## cubic Zn3Mo in Pm-3m
DFT (r2SCAN) results
lattice constant a: 3.826 Å

## Ag4SbSe4 in C2/m, (110) surface, 11.0 Å film
DFT (LDA) results
density of states within about 0.2 eV of the Fermi level: 0.315 states/eV per atom

## hexagonal ZrN in P-62m
AM05 results
density of states within about 0.4 eV of the Fermi level: 0.582 states/eV per atom

## tetragonal CoRuY2 in P4/mmm, Rh_Co defect, sublattice concentration 1/8
DFT (r2SCAN) results
spin polarisation near the Fermi level: -27.43 %

## (110) tetragonal Ni4Pd surface in I4/m, thickness t = 4.0 Å
DFT (r2SCAN) results
surface energy: 2.48 J/m²

## (010) orthorhombic Lu2S2Te surface in Immm, thickness t = 7.8 Å
DFT-PBEsol results
electron affinity: 3.66 eV

## (001) cubic Al12Co surface in Im-3, thickness t = 11.1 Å
DFT (LDA) results
work function: 4.19 eV

## rhombohedral In3Se4 in R-3m, Be_In defect (3-fold site), sublattice concentration 1/12
PET-OMat-S (machine-learned potential) results
remark: doubtful: it includes the strain energy of another functional's geometry
substitution energy: 0.01 eV

## TaHfSi, (001) slab, about 7 Å thick, orientation given in the ordered crystal's axes, with niobium in place of the outermost hafnium
PBEsol+DMFT results
calculated band gap: 0.00 eV

## rhombohedral In3Ca4 in R-3, Vac_Ca^× defect (next to 8 Ca and 6 In), 28 atoms/cell
r2SCAN+SOC results
density of states within about 0.4 eV of the Fermi level: 0.522 states/eV per atom

## orthorhombic TiZr2GeO8 in Cmm2, N_O defect (site 1 of 4), sublattice concentration 1/16
MS1 results
net spin moment of the cell: 1 μB
largest spin moment on one atom: 0.586 μB

## monoclinic SnCd3Pb4Se8 in Pm, Vac_Se^× defect (site 5 of 8), supercell size: 32 atoms, reference: pure elements
DFT (LDA) results
remark: doubtful: it includes the strain energy of another functional's geometry
formation energy: 1.96 eV

## monoclinic Al2Ga3InSb6 in C2, Ga_Al^× defect (site 2 of 2), supercell size: 36 atoms, reference: pure elements
DFT (r2SCAN) results
formation energy: 0.08 eV

## fluorite-type PtAl2 in Fm-3m, Bi substituting for Pt, 1 in 16
DFT (r2SCAN) results
lattice constant a: 5.948 Å
mean distance from the doped site to its 8 nearest neighbours: 2.868 Å
change in volume per atom: 2.247 %

## (100) orthorhombic V5Ti surface in Cmmm, thickness t = 4.3 Å
hybrid DFT (HSE06) results
remark: doubtful: it includes the strain energy of another functional's geometry
surface energy: 2.28 J/m²

## (100) tetragonal SnPtRhSc surface in I-4m2, thickness t = 8.4 Å
DFT (LDA) results
work function: 4.26 eV